Simulation summary

1. (101) surface of α-cristobalite SiO2 with 4.9 Q³ silanols/nm², band of the rock of CH3 bonded to N (mixed with the antisymmetric deformation of CH3 bonded to N; the highest in wavenumber of 3 such; 2 modes per cell) at the reacting site after the step O-H* + HfCp(NMe2)3 → O-Hf(C5H5)(NMe2)2* + HNMe2, 1.6 nm² per periodic cell: PBEsol (remark: not checked against measurements; the product may have lower forms; rough, from few k-points) infrared intensity per cell, sum of the two in-plane polarizations 44 km/mol